r2SCAN+rVV10 predicts that In2SrBa2As4 in C2/m has a ratio of bulk modulus to shear modulus of 1.83, a v_l of 3.63 km s⁻¹, a shear sound velocity of 2.04 km s⁻¹, a Debye sound velocity v_D of 2.27 km s⁻¹, a T_D of 218 K and a minimum lattice thermal conductivity κ_min of 0.45 W/(m K).